First-principles data

loss of one H atom from adsorbed CHNH to the Al/Sc-terminated Al3Sc(111) surface, leaving CNH* and H*; r2SCAN+rVV10//rev-vdW-DF2 (remark: the same calculation in rev-vdW-DF2 missed its lab check); activation barrier from the adsorbed reactant: 1.71 eV
decomposition of surface-bound SiH2CH3 to surface-bound CH3 and SiH2 on silicon-terminated NbSi2(10-12); r2SCAN+rVV10//rev-vdW-DF2 (remark: the same calculation in rev-vdW-DF2 missed its lab check); activation barrier from the adsorbed reactant: 1.20 eV
surface reaction Al(C2H5)I2* → Al(C2H5)I* + I* on the Al-terminated γ-TiAl(110) surface; optB88-vdW//rev-vdW-DF2 (remark: the same calculation in rev-vdW-DF2 missed its lab check); activation barrier from the adsorbed reactant: 0.03 eV; energy of the transition state relative to the gas-phase reactant: -1.94 eV
the reaction Mo(EtCp)* → Mo(cyclo[C(CH2CH2)CHCHCHCH])* + H* on Mo(110); rev-vdW-DF2 (remark: this method missed its lab check); activation barrier from the adsorbed reactant: 0.69 eV
reaction Al(acac)(CH3)* → Al(acac)* + CH3* on Ru(0001), acac: acetylacetonate; optB88-vdW//rev-vdW-DF2 (remark: the same calculation in rev-vdW-DF2 missed its lab check); activation barrier from the adsorbed reactant: 0.89 eV
the reaction SiHF3* → SiHF2* + F* on Si-terminated CoSi2(111); r2SCAN+rVV10//rev-vdW-DF2 (remark: the same calculation in rev-vdW-DF2 missed its lab check); activation barrier from the adsorbed reactant: 0.96 eV; energy of the transition state relative to the gas-phase reactant: 0.73 eV
decomposition of surface-bound CH3NH to surface-bound CH3 and NH on silicon-terminated Mo3Si(110); optB88-vdW//rev-vdW-DF2 (remark: the same calculation in rev-vdW-DF2 missed its lab check); activation barrier from the adsorbed reactant: 1.96 eV
loss of one H atom from adsorbed CH3OH to the Al/Ir-terminated IrAl(110) surface, leaving CH2OH* and H*; rev-vdW-DF2 (remark: this method missed its lab check); activation barrier from the adsorbed reactant: 0.83 eV; energy of the transition state relative to the gas-phase reactant: 0.05 eV
the reaction AlH2I* → AlHI* + H* on Al/Rh-terminated RhAl(110); rev-vdW-DF2 (remark: this method missed its lab check; a bond is so stretched that an adsorbate may be little more than its pieces); activation barrier from the adsorbed reactant: 0.01 eV
CH3C(N)NC(CH2)CH2O(ads) → CH3C(N)NC(CH2)CH2(ads) + O(ads) on the Cu(111) surface; r2SCAN+rVV10//rev-vdW-DF2 (remark: the same calculation in rev-vdW-DF2 missed its lab check); activation barrier from the adsorbed reactant: 0.99 eV
direct CN dissociation (CN* → C* + N*) on N-covered Rh(111) with 6.0 N adatoms per nm² before reaction, 1.01 nm² surface supercell; r2SCAN+rVV10//rev-vdW-DF2 (remark: the same calculation in rev-vdW-DF2 missed its lab check on clean surfaces' barriers; the layer has a lower arrangement that the search missed; the slab's lower magnetic state isn't used); activation barrier from the adsorbed reactant: 2.36 eV; energy of the transition state less that on the clean surface, both relative to the gas: 1.46 eV
CH3CH(ads) → CH2CH(ads) + H(ads) on Si-terminated tetragonal WSi2(112); optB88-vdW//rev-vdW-DF2 (remark: the same calculation in rev-vdW-DF2 missed its lab check; the surface itself rearranges); activation barrier from the adsorbed reactant: 1.14 eV
cyclo[CH2CH2CH2CH2CH2]_ads → cyclo[CH2CH2CH2CH2CH]_ads + H_ads at the tungsten (110) surface; r2SCAN+rVV10//rev-vdW-DF2 (remark: the same calculation in rev-vdW-DF2 missed its lab check); activation barrier from the adsorbed reactant: 0.53 eV; energy of the transition state relative to the gas-phase reactant: -0.16 eV
elementary step CH3NCH2* → CH2NCH2* + H* on β-Mo2N(001) (Mo/N termination); r2SCAN+rVV10//rev-vdW-DF2 (remark: the same calculation in rev-vdW-DF2 missed its lab check); activation barrier from the adsorbed reactant: 0.64 eV; energy of the transition state relative to the gas-phase reactant: -2.03 eV
splitting of Ti(NH2)Br3* into TiBr3* + NH2* on the mixed nitrogen/titanium-terminated TiN(100) surface; rev-vdW-DF2 (remark: this method missed its lab check); activation barrier from the adsorbed reactant: 1.74 eV
the reaction Al(N(CH3)2)3I* → Al(N(CH3)2)2I* + N(CH3)2* on Al-terminated Al3Ti(110); optB88-vdW//rev-vdW-DF2 (remark: the same calculation in rev-vdW-DF2 missed its lab check); activation barrier from the adsorbed reactant: 0.47 eV
elementary step CH2CC* → CHCC* + H* on the Ni-terminated (100) surface of δ-Ni2Si (axes b < a < c); optB88-vdW//rev-vdW-DF2 (remark: the same calculation in rev-vdW-DF2 missed its lab check); activation barrier from the adsorbed reactant: 1.01 eV
C2H5* → C2H4* + H* on the N-terminated ε-TaN(10-11) surface; r2SCAN+rVV10//rev-vdW-DF2 (remark: the same calculation in rev-vdW-DF2 missed its lab check); activation barrier from the adsorbed reactant: 0.44 eV
chlorine loss from adsorbed SiCl2OH (SiCl2OH* → SiClOH* + Cl*) on the Mo/Si-terminated (110) slab of tetragonal MoSi2; rev-vdW-DF2 (remark: this method missed its lab check; the saddle is mainly another motion than the bond's breaking); activation barrier from the adsorbed reactant: 0.06 eV
surface step SiFI3(ads) → SiI3(ads) + F(ads) on CsCl-structured RuSi(110) with mixed Ru/Si termination; optB88-vdW//rev-vdW-DF2 (remark: the same calculation in rev-vdW-DF2 missed its lab check; only an estimate, as no saddle converged; further bonds break past the saddle); activation barrier from the adsorbed reactant: 0.44 eV; energy of the transition state relative to the gas-phase reactant: -0.69 eV
loss of one F atom from adsorbed NiF2 to the Ni/Si-terminated NiSi(111) surface, leaving NiF* and F*; optB88-vdW//rev-vdW-DF2 (remark: the same calculation in rev-vdW-DF2 missed its lab check; the saddle has no imaginary mode on a rigid slab; the surface itself rearranges; the barrier may be too low, as DFT didn't follow the whole path); activation barrier from the adsorbed reactant: 0.07 eV
ligand detachment step on Al3Ta(110) with Al termination (Ta(CH3CH(CH2)CH3)(CH3)3Cl* → Ta(CH3)3Cl* + CH3CH(CH2)CH3*); RPBE//rev-vdW-DF2; activation barrier from the adsorbed reactant: 0.40 eV
decomposition of surface-bound CHCHCHCCH to surface-bound CHCHCH and CHC on aluminum-terminated RuAl(100); RPBE//rev-vdW-DF2; activation barrier from the adsorbed reactant: 1.36 eV
*CH3CH(CH3)NCCH2 → *CH3C(CH3)NCCH2 + *H on NiSi2(111) (Si-terminated); r2SCAN+rVV10//rev-vdW-DF2 (remark: the same calculation in rev-vdW-DF2 missed its lab check); activation barrier from the adsorbed reactant: 0.91 eV; energy of the transition state relative to the gas-phase reactant: -1.56 eV